Bi2SbGaS6 in R3m, at 1.5 GPa
functional: r2SCAN+D3(BJ)
hole effective mass (harmonic mean over directions): 0.553 m_0

WAlO4 in Cmmm, +0.75% biaxial strain in the (001) plane
functional: optB88-vdW
density of states within about 0.2 eV of the Fermi energy: 0.201 states/eV per atom

GaAu2 in Fm-3m
functional: r2SCAN meta-GGA
K_0: 113 GPa

tellurium hexafluoride in Im-3m, at 6 GPa
functional: vdW-DF
remark: doubtful
hole effective mass (harmonic mean over directions): 4.787 m_0